[r2SCAN+rVV10//rev-vdW-DF2] *Ta(NH3)F2 → *Ta(NH2)(HF)F on ε-TaN(10-11) (N-terminated) (remark: this method puts whole depositions too far uphill): ΔrE for separately adsorbed species = 1.31 eV